DFT results

As measured, Ge0.25Si0.75 (alloy, amorphous) has a thermal conductivity of 0.76 W/(m K) (298 K, sputtered film, out-of-plane) and a thermal conductivity of 0.76 W/(m K) (film, differential 3-omega). We ran PBEsol on ordered Ge0.25Si0.75 [R3m] and found that its lowest optical phonon frequency at Γ (imaginary shown as negative) is 89.81 cm^-1, its κl,avg (300 K) is 67.44 W/(m·K), its κ_lat ⊥ c at 300 K is 72.25 W/(m·K), its c-axis lattice thermal conductivity at 300 K is 57.82 W/(m·K) and its mean phonon thermal conductivity κph at 300 K, excluding phonon-isotope scattering is 75.64 W/(m·K).
When GaSb [Fm-3m] is calculated with RPA@r2SCAN, the energy relative to zinc blende is 269.7 meV/atom.